Calculated properties

r²SCAN+D3(BJ)-ATM gives substitutional carbon on the silicon site (C(Si)) in hexagonal Ti₅Si₃ (5.56% C doping) a density of states within about 0.4 eV of the Fermi level of 0.629 states/eV per atom.
r²SCAN predicts that neutral interstitial lanthanum (Laᵢ) in La₂ZnO₂ [I4/mmm] (25 atoms per supercell) has a density of states within about 0.4 eV of the Fermi level of 0.486 states/eV per atom.